DFT results

HSE06 gives neutral Ni_{Al} (next to 6 Al, 6 Ni and 2 Rh) in RhNi4CuAl6 (Amm2) (24-atom simulation cell) a density of states within about 0.4 eV of the Fermi level of 0.303 states/eV per atom.